Simulation summary

Within r²SCAN, an O atom (bonded to 1 Ga and 3 Zn; 2.62 Å from the defect) at interstitial H (charge +1; as a hydroxyl; nearest metals Ga at 2.3 Å, Ga at 2.4 Å, Zn at 2.6 Å, Zn at 2.6 Å and Ga at 2.9 Å) in InGaZnO4 in the amorphous state (remark: such values missed their lab check; a learned potential made the glass) is found to have an oxygen-17 quadrupolar coupling C_Q of -2.51 MHz and an EFG asymmetry parameter η of 0.57.